Cl-covered Si(111) with one Cl adsorbed on each first-layer Si atom, recoil ejection of SiCl from the surface, kick 50° from the outward normal at a random open azimuth to the group SiCl as a whole, which has 3 Si-Si bonds to the surface and whose Si lies 2.06 Å below the highest atom, 1.15 nm² cell at 0 K by r2SCAN molecular dynamics (remark: this method missed its lab check on differences between elements' cohesive energies; it probably has to squeeze past another atom; the threshold for a recoil of one of its atoms alone could be quite different) → recoil ejection threshold 8.36 eV, ratio of threshold recoil energy to frozen-atom removal energy 1.36